- CoPt2Pd2 (I4mm), on the lattice of CoPt2Ni2: rev-vdW-DF2 magnetic moment 0.5 μB per atom
- Heusler MnCo2Ge, uniaxial [111] strain of +1.6%: rev-vdW-DF2+SOC magnetic moment 1.2 μB per atom; vs measured: unstrained MnCo2Ge (Fm-3m): saturation moment per atom 1.33 μB (bulk)
- MnCo2Ga3 (P4/mmm): LDA magnetic moment 0.4 μB per atom
- Co3Al (Pm-3m): LDA magnetic moment 1.0 μB per atom
- Nb3Fe2Pd (P4/mmm): r2SCAN (remark: doubtful: the cells may be in different spin or electronic states, so their differences needn't come from the stated change) magnetic moment 0.5 μB per atom
- CrGe (P213), +1.5% biaxial strain in (001), no Poisson relaxation: r2SCAN magnetic moment 1.0 μB per atom
- Mn2Sb (P4/nmm): r2SCAN (remark: not the ground state) magnetic moment 2.5 μB per atom; vs measured: saturation moment per atom 0.624 μB
- Cs2NiO2 (I4/mmm): PBEsol+U magnetic moment 0.4 μB per atom
- CaLaCoGa (F-43m): LDA (remark: not the ground state) magnetic moment 0.0 μB per atom
- CoPt8 (I4/mmm): PBEsol (remark: doubtful: two programs disagree under PBEsol) magnetic moment 0.4 μB per atom
- Hf2TaVS4Se4 (C2/m): r²SCAN+D3(BJ) magnetic moment 0.2 μB per atom
- IrPt5Ni3 (P31m): AM05 magnetic moment 0.3 μB per atom
- O (P42/mnm), under 1.5 GPa: HSE06+D3 magnetic moment 1.0 μB per atom
- VAu7 (Fm-3m), at the lattice parameters of VRh7: r²SCAN+rVV10 magnetic moment 0.4 μB per atom
- Ca3Fe2CuO6 (C2/m): r2SCAN magnetic moment 0.6 μB per atom
- MnAu2 (I4/mmm), at the lattice parameters of TiAu2: PBEsol+SOC magnetic moment 1.3 μB per atom; vs measured: unstrained MnAu2 (I4/mmm): saturation moment per atom 1.16 μB (in a saturating field, field-induced ferromagnetic state, above 20 kOe)
- CrSnS2 (R-3m): r2SCAN (remark: not the ground state) magnetic moment 0.7 μB per atom
- Ca2CoO3 (Immm): BEEF-vdW magnetic moment 0.2 μB per atom
- VCrPt4 (Pmmm), +3% uniaxial strain along [010]: HSE06 (remark: doubtful: the cells may be in different spin or electronic states, so their differences needn't come from the stated change) magnetic moment 0.8 μB per atom
- EuGe2 (I4/mmm): HSE12s magnetic moment 2.4 μB per atom
- WVSe2Te2 (P3m1): r²SCAN+rVV10 magnetic moment 0.2 μB per atom
- Mg3Ti4Al (P4/mmm), on the lattice of Mg3Sc4Al: HISS magnetic moment 0.8 μB per atom
- ScTiS (P4/nmm): LDA magnetic moment 0.0 μB per atom
- KGdTe2 (R-3m), uniaxial [0001] strain of -0.8%: TASK magnetic moment 1.8 μB per atom